Calculated properties

At the r2SCAN level, a Pt_{Ru} center in SrRuIrSi2 (space group I-4m2, no. 119) (1 out of 5) shows a substitutional energy of -0.5 eV. According to r2SCAN, Cu substituting for Co (next to 5 Co, 1 Ru and 8 Si) in RuCo4Si5 (space group P4/mmm) (1 in 16) (remark: doubtful) has a total magnetization of the cell of 13.2 Bohr magnetons. According to PBEsol, Cu substituting for Pd (11-fold site) in Ca2Pd6Ga (space group C2/m) (1 in 24) has a substitutional energy of 0.4 eV. According to Stillinger-Weber (force field), Hg3SeTe2 (space group Cm, no. 8) has a volume per atom of 32 Å³ per atom. According to r2SCAN+SOC, Li2AlPt3Pd6 (space group C2/m, no. 12) has a DOS within ~0.4 eV of EF of 0.731 states/eV per atom and an enthalpy of mixing ΔH_mix from the P4/mmm end members LiPtPd2 and AlPtPd2 of 1.298 meV atom⁻¹. According to HSE06, Pt2Ni (100) (space group I4/mmm, no. 139) (film 6.8 angstroms in thickness) has a DOS within ~0.2 eV of EF of 0.359 states/eV per atom, a spin polarisation near the Fermi level of -4.35 % and a highest spin magnetic moment among all atomic sites of 1.437 Bohr magnetons. According to HSE03, RaMnSbF (101) (space group P4/nmm, no. 129) (film 8.2 angstroms in thickness) (remark: not the ground state) has a DOS within ~0.2 eV of EF of 0.227 states/eV per atom, a spin polarisation near the Fermi level of -66.49 % and a highest spin magnetic moment among all atomic sites of 4.452 Bohr magnetons. According to HSE06, Ba3CuIn (010) (space group C2/m, no. 12) (film 8.6 angstroms in thickness) has a DOS within ~0.2 eV of EF of 0.851 states/eV per atom. At the BEEF-vdW level, MgYPd (001) (space group Pnma, no. 62) (film 17.1 angstroms in thickness) (remark: doubtful: it includes the strain energy of another functional's geometry) shows a surface energy of 1.2 J m⁻². At the r2SCAN level, Fe2Ni3 (space group C2/m, no. 12) shows a cell parameter a of 7.857 Å, a cell length b of 3.513 Å, a unit-cell edge length c of 5.562 Å, a D_calc of 8.625 g/cm^3, an average distance from each atom to its closest neighbor of 2.457 Å and a β (conventional cell) of 133.8 °. According to r2SCAN, BaAg2BSe4 (100) (space group I-42m, no. 121) (film 10.2 angstroms in thickness) has an average distance from each atom to its closest neighbor of 2.352 Å, a vertical distance between the film's topmost and bottommost nuclei of 9.387 Å and a minimum interatomic distance of 2.049 Å. At the MS0 level, Ta2W3MoN6 (space group Cm) shows a DOS within ~0.4 eV of EF of 0.446 states/eV per atom.